{"formula": "S substituting for Ni at the (110) twin boundary in MnP-type NiSi", "case": "most stable site, one solute atom per 0.68 nm²", "xc": "DFT-r2SCAN", "shortest S-Ni distance from the solute [Å]": 2.25, "shortest S-Si distance from the solute [Å]": 2.25, "Bader partial charge of the S impurity atom [e]": -1.41, "Voronoi atomic volume of segregated S [Å³]": 13.1}